compound & space group & case & theory & remark & result \\
\hline
loss of one O atom from adsorbed HCOO to the Ir(211) surface, leaving HCO* and O* & - & - & optB88-vdW//rev-vdW-DF2 & not checked against measurements & reaction energy (each species adsorbed separately) 0.03 eV \\
C$_7$Lu$_4$ & P2$_1$/c & r2SCAN structure, axes a < c < b & PBEsol + Boltzmann transport with a constant relaxation time & the same calculation in r2SCAN missed its lab check on Hall coefficients for a constant mean free path; its Fermi surface is small, so slight doping could change this greatly; it has a gap, or nearly one, in some functional, so may be no metal; the mean Hall coefficient's sign depends on the scattering that is assumed; so anisotropic that a polycrystal's value can lie far from the mean & ordinary weak-field Hall coefficient at 295 K (negative if electron-like) (averaged over directions) -22.2 ×10⁻¹⁰ m³/C \\
gas-phase reaction SiMe3(nBu) → SiMe3 + nBu & - & - & CCSD(T)//PBE0-D3(BJ) & - & bond dissociation enthalpy at 298 K 371.9 kJ/mol \\
monoclinic Ga$_2$O$_3$ & - & (F$_\text{O}$ + N$_\text{O}$) complex, in its lowest form at each charge & DD-r2SCAN & its two charges lie on unlike sites or axes; not checked against measurements & transition level above valence band (+1/0) 2.69 eV; pressure coefficient of the transition level's height above the valence band (+1/0) 5 meV/GPa; pressure coefficient of the transition level's depth below the conduction band (+1/0) 40 meV/GPa \\
beta-N$_4$Si$_3$ & P6$_3$/m & (C$_\text{Si}$ + H$_\text{i}$) complex, net spin 1 μB at charge 0 and 0 μB at charge -1, in a metastable form at charge 0 & DD-r2SCAN & it has rearranged away from the named sites; one charge is never the lowest (negative U); such values missed their lab check & vertical emission energy if radiative (electron capture at charge 0) 3.55 eV; vertical photoionization energy (electron release from charge -1) 5.51 eV; vertical emission energy if radiative (hole capture at charge -1) 1.44 eV; vertical photoionization energy (hole release from charge 0) 3.40 eV \\
a single Zr adatom on bare Si(100), with buckled dimers (p(2×2)) & - & - & transition-state theory on r2SCAN+rVV10 & this method missed its lab check on barriers; may depend on the cell and k-mesh; the prefactor is assumed, and may be tenfold off & rate per path of hopping in the easiest direction (25 °C) 2.8e-19 s⁻¹; rate per path of hopping in the easiest direction (100 °C) 7.1e-13 s⁻¹; rate per path of hopping in the easiest direction (250 °C) 1.5e-05 s⁻¹; rate per path of hopping in the easiest direction (400 °C) 0.18 s⁻¹ \\
process e⁻ + HfCl$_3$(O$_2$CH) → HfCl$_3$ + O$_2$CH⁻ (dissociative attachment, gas phase) & - & - & ωB97M-V//ωB97X-D3(BJ) & not checked against measurements & thermochemical threshold energy at 0 K 2.19 eV \\
C$_2$H$_2$ on the (211) surface of rhodium & - & - & r2SCAN+rVV10//rev-vdW-DF2 & the same calculation in rev-vdW-DF2 missed its lab check on binding energies; the slab's lower magnetic state isn't used & harmonic free energy of adsorption at 10 Pa (200 °C) -2.24 eV; harmonic free energy of adsorption at 10 Pa (300 °C) -1.98 eV; harmonic free energy of adsorption at 10 Pa (400 °C) -1.73 eV \\
adsorbed HCOOH on a fluorinated wz-ZnO (10$\bar{1}$0) surface carrying 11.9 F atoms per nm² & - & coverage 0.75 per nm², intact & r2SCAN+rVV10 & the surface is metastable, as it has a lower form; at best metastable, as a reacted form is lower in r2SCAN+rVV10 & deformation energy of the surface 0.49 eV; deformation energy of the adsorbate 0.14 eV; interaction energy of the deformed adsorbate and surface -1.84 eV; nonlocal dispersion term of the adsorption energy -0.24 eV; zero-point energy change on adsorption 0.06 eV; highest harmonic wavenumber of the adsorbate 3105 cm-1 \\
a-InGaZnO (In:Ga:Zn = 3:1:2) & - & nearest metal to an H on metal at an O vacancy holding one H (charge +1) & HSE06 ΔSCF on r2SCAN geometries & not checked against measurements; a learned potential made the glass; without the cell's charged background, about 0.2 eV higher per unit of positive charge; some sites include a lasting rearrangement of the glass & core-level Zn 2p binding-energy shift (relative to its element's mean in the defect-free film, mean over 8 sites where that is Zn) 0.28 eV; core-level Zn 2p binding-energy shift (relative to its element's mean in the defect-free film, lowest of 8 sites where that is Zn) -0.02 eV; core-level Zn 2p binding-energy shift (relative to its element's mean in the defect-free film, highest of 8 sites where that is Zn) 0.54 eV \\
Al$_7$GaN$_8$ & Cm & point defect C$_\text{N}$, an ordered alloy, on the 2a site with 3 Al + 1 Ga neighbours at a mean 1.91 Å, with the pure elements as reservoirs & rev-vdW-DF2 with HSE06 band edges & not checked against measurements & formation energy with Fermi level in mid gap 3.84 eV; most stable charge with Fermi level in mid gap -1 e \\
Hf$_{0.5}$Zr$_{0.5}$O$_2$:Ca (Pca2₁, 6.25% cation-site substitution, 3.12% of O sites vacant for charge balance) & - & (111) film at +2% biaxial strain, one quasi-random Hf15Zr15Ca2O62 cell & r2SCAN+rVV10 & - & effective coordination number of Ca 5.9; mean bond length of Ca 2.327 Å; effective coordination number of Hf 6.5; mean bond length of Hf 2.133 Å; effective coordination number of Zr 6.4; mean bond length of Zr 2.146 Å \\
O at an interstitial site in amorphous InGaZnO$_4$ formed by cooling at 270 K/ps & - & at a site where it rests at charge 0 as a peroxide ion, with O bonded to Zn at 1.94 Å, Zn at 1.98 Å, and O bonded to Zn at 1.93 Å, In at 2.15 Å & HSE06 (relaxed in HSE06) & a learned potential made the glass; not checked against measurements, and a related check on crystals missed; the RPA puts such levels lower in energy; one site in one model & transition level below conduction band (0/-2) 0.73 eV \\
Ca-doped brookite TiO$_2$ (1 Ca on Ti sites and 1 oxygen vacancy per 8 f.u.) & - & lowest arrangement found, stress-free, space group P1 & r2SCAN+rVV10 & not checked against measurements; the brookite cell is partly reconstructed; the brookite cell's phonons weren't tested & mean bond length of Ti 1.905 Å; effective coordination number of Ti 5; mean bond length of Ca 2.299 Å; effective coordination number of Ca 6.6 \\
O$_6$Pb$_2$TiZr & R3m & point defect Al$_\text{Pb}$, on the 3a site with 9 O neighbours at a mean 2.77 Å & DD-RSH-CAM & a further charge may be stable; this method missed its lab check & highest stable charge 1 e; lowest stable charge 0.00 e \\
NH$_3$* dissociation to NH$_2$* + H* on the HfN(100) surface exposing both Hf and N & - & - & rev-vdW-DF2 & this method missed its lab check; the program warned about an electronic state & activation barrier from the adsorbed reactant 1.02 eV; energy of the transition state relative to the gas-phase reactant -0.05 eV \\
a-InGaZnO (In:Ga:Zn = 2:1:3) & - & In atom (bonded to 5 O and 1 H; to 6 O without the defect; 1.95 Å from the defect) at an O vacancy holding one H (charge +1; as H on metal; the missing O was bonded to 2 In and 1 Zn; nearest metals Zn at 1.8 Å, In at 2.0 Å, In at 2.3 Å, In at 3.3 Å and Zn at 3.5 Å) & LAK on r2SCAN geometries & such values missed their lab check, which had only other elements; a learned potential made the glass & quadrupole coupling C_Q of ¹¹⁵In 227 MHz \\
clean Mo(110) & - & reaction Mo(NtBu)2(NMe2)2 → Mo(NtBu)(NMe2)2* + NtBu* (Mo(NtBu)2(NMe2)2 = bis(tert-butylimido)bis(dimethylamido)molybdenum) at a full inhibitor layer of bis(dimethylamino)dimethylsilane (bound by SiMe2(NMe2)2 → SiC6H17N2* + ½ H2; 2.0 per nm²), less one molecule per cell,, 1.54 nm² cell, gas at 10 Pa & transition-state theory on optB88-vdW//r2SCAN+rVV10 & not checked against measurements; an unconfirmed saddle; the inhibitors move aside, over an unknown barrier; the product can fall back, so it assumes a further step that takes 1 s; with estimated vibrations & log10 of the net rate per site in s⁻¹, ignoring competing reactions (150 °C) 3.9; log10 of the net rate per site in s⁻¹, ignoring competing reactions (250 °C) -0.1; log10 of the net rate per site in s⁻¹, ignoring competing reactions (350 °C) -3.2 \\
hydrogenated amorphous silicon carbide (SiC:H) with 42% H (modelled as Si40C44H60) & - & reaction Si-CH3 + H2O → Si-OH + CH4 of one molecule with one Si-CH3 bond, at one 1.89 Å bond picked as typical, with the attacked Si bonded to 4 C, and the leaving C to 3 H and 1 Si at angles of 104°, 109° and 122° to the bond & PBE0-D3(BJ) on r2SCAN+rVV10 geometries & the same calculation in r2SCAN+rVV10 missed its lab check on reaction energies; the glass is a bond-switching model & reaction energy (from the free gas and the empty glass, with the by-product removed to the gas, negative if favourable) -1.19 eV \\
reaction Ru(MeCp)2* + O* → Ru(cyclo[C(CH2)CHCHCHCH])(MeCp)* + OH* on Ru(0001) & - & - & optB88-vdW//rev-vdW-DF2 & this method puts whole depositions too far uphill & reaction energy (each species adsorbed separately) -1.11 eV \\
gaseous WMe5⁻ & - & triplet, anion of: pentamethyltungsten & ωB97X-D3(BJ) & - & Hirshfeld charge on the W atom 0.43 e; least positive Hirshfeld charge on one methyl ligand -0.38 e; most positive Hirshfeld charge on one methyl ligand -0.23 e; Hirshfeld spin population on the W atom 1.68; lowest Hirshfeld spin population on one methyl ligand 0.05; highest Hirshfeld spin population on one methyl ligand 0.08 \\
the gas-phase reaction SeCl(OEt) → SeCl + OEt & - & - & ωB97M-V//PBE0-D3(BJ) & not checked against measurements & bond dissociation enthalpy at 298 K 223.4 kJ/mol; Gibbs energy of reaction at 298 K and 1 bar 174 kJ/mol; Gibbs energy of reaction at 500 K and 1 bar 140 kJ/mol; Gibbs energy of reaction at 700 K and 1 bar 105 kJ/mol \\
gas-phase insertion pathway from SiH$_2$Cl$_2$ + SiCl$_2$ to SiHCl$_2$SiHCl$_2$ & - & - & ωB97M-V//ωB97X-D3(BJ) & this method missed its lab check on activation energies & activation enthalpy at 298 K (from separated reactants, singlet path) 78.4 kJ/mol \\
ferroelectric LiO$_3$Ta & R3c & point defect H$_\text{i}$, in the growth that favours it most, with chemical potentials relative to the elements of -0.71 eV for H & r2SCAN with HSE06 band edges & a lower state may be missing; not checked against measurements & formation energy with Fermi level at valence band top (charge +1) -2.54 eV; formation energy with Fermi level at valence band top (charge -1) 6.61 eV; formation energy with Fermi level in mid gap 0.18 eV \\
otherwise H-covered 4H-SiC(11-20) & - & reaction BH2* → BH* + H* (decomposition of an adsorbed fragment; the group's H moves to a surface C atom that is bonded to its site) at two bonded surface atoms (Si-BH2 and bare C), 1.07 nm² cell & transition-state theory on ωB97M-V//r2SCAN+rVV10 & r2SCAN+rVV10 missed its lab check on barriers; other bonds change too; the surface rearranged as it relaxed & log10 of the rate constant of crossing the barrier in s⁻¹ (from the start of the path, 1100 °C) 5.8; log10 of the rate constant of crossing the barrier in s⁻¹ (from the start of the path, 1350 °C) 6.9; log10 of the rate constant of crossing the barrier in s⁻¹ (from the start of the path, 1600 °C) 7.8 \\
a-InGaZnO (In:Ga:Zn = 2:1:2) & - & O atom (bonded to 1 In and 3 Zn; 3.52 Å from the defect) at interstitial H (charge -1; as a hydroxyl; nearest metals Zn at 2.4 Å, In at 2.5 Å, Zn at 2.7 Å, Zn at 2.7 Å and In at 2.9 Å) & r2SCAN & not checked against measurements; a learned potential made the glass; metals trap two of the electrons, and in HSE06 such forms are almost never as stable as charge +1; includes a lasting rearrangement of the glass; without the cell's charged background, about 0.2 eV higher per unit of positive charge; with the core hole its sign may differ & initial-state O 1s binding-energy shift (relative to its element's mean in the defect-free film) 0.81 eV; initial-state O 1s binding-energy shift (relative to the same atom without the defect) 0.42 eV \\
Si$_3$W$_5$ & I4/mcm & jump of one matrix tungsten atom into an adjacent vacant tungsten site, 2.87 Å jump with fractional vector 0.15, 0, -0.5, from the 16k W site to an equivalent one & PBEsol & not checked against measurements & energy barrier 3.32 eV \\
hafnon (HfO$_4$Si) & - & (v$_\text{Hf}$ + H$_\text{i}$) complex, in its lowest form at each charge & HSE06 & not checked against measurements & transition level above the valence band top at a hydrostatic volume change of -1.5% (-1/-3) 1.961 eV; transition level above the valence band top at a hydrostatic volume change of +1.5% (-1/-3) 1.856 eV; transition level above the valence band top at -2% biaxial strain in the (001) plane (-1/-3) 1.999 eV; transition level above the valence band top at +2% biaxial strain in the (001) plane (-1/-3) 1.844 eV; transition level above the valence band top at -1% strain under uniaxial stress along [100] in the most favourable orientation (-1/-3) 1.950 eV; transition level above the valence band top at +1% strain under uniaxial stress along [100] in the most favourable orientation (-1/-3) 1.912 eV \\
amorphous Si$_{44}$N$_{62}$H$_{26}$ (a model of SiN:H at 20 at.% H concentration) & - & reaction Si-N + CH3OH → Si-OCH3 + H-N of one molecule with one Si-N bond, at one 1.79 Å bond picked for a low transition state, with the attacked Si bonded to 1 H and 3 N, and the leaving N to 1 H and 2 Si at angles of 119° and 126° to the bond, with the molecule beside it, before it reacts & r2SCAN+rVV10 & the glass is a bond-switching model & Bader charge of the attacked Si 3.00 e; Bader charge of the leaving N -1.94 e; Bader charge of the molecule's O -1.21 e; Bader charge of the transferred H 0.63 e \\
the gas-phase dissociative ionization e⁻ + ZrCl3(NCO) → ZrCl2(NCO) + Cl⁺ + 2 e⁻ & - & - & B2GP-PLYP-D3(BJ)//ωB97X-D3(BJ) & not checked against measurements & thermochemical threshold energy at 0 K 17.88 eV \\
bare TiSi$_2$ (C54) (001) & - & reaction MoCp2H2 → MoH(C5H5)2* + H* (MoCp2H2 = bis(cyclopentadienyl)dihydridomolybdenum), 1.57 nm² cell, gas at 10 Pa & transition-state theory on optB88-vdW//r2SCAN+rVV10 & r2SCAN+rVV10 missed its lab check on sticking probabilities; a higher saddle may lie on the way; a structure isn't fully relaxed; assumes that the H is carried off; the adsorbed molecule has a nearly broken bond; the slab has a lower form & log10 of the net rate per site in s⁻¹, ignoring competing reactions (150 °C) 4.2; log10 of the net rate per site in s⁻¹, ignoring competing reactions (250 °C) 4.2; log10 of the net rate per site in s⁻¹, ignoring competing reactions (350 °C) 4.1; log10 of the net rate per site in s⁻¹, ignoring competing reactions (450 °C) 4.1 \\
Al monovacancy on the Ca termination of C15-type Al$_2$Ca(311) & - & ideal cut, lowest-energy termination & PBEsol + transition-state theory with r2SCAN vibrations & the same calculation in r2SCAN missed its lab check on pure metals' adatoms; this ideal face wouldn't be stable in equilibrium & log10 of the defect's own diffusion coefficient in cm²/s at 300 °C (along [0-11]) -9.2; log10 of the surface mass-transport diffusivity δD in cm³/s at 100 °C (along [0-11], stoichiometric crystal) -24.4; log10 of the surface mass-transport diffusivity δD in cm³/s at 300 °C (along [0-11], stoichiometric crystal) -19.0; log10 of the surface mass-transport diffusivity δD in cm³/s at 400 °C (along [0-11], stoichiometric crystal) -17.5 \\